{"compound": "K2HgTiTe4", "space_group": "I-42m, No. 121", "system": "biaxial ε∥ = -1.5%, (001) plane", "method": "PBE", "cell volume per atom [Å^3/atom]": 33.9}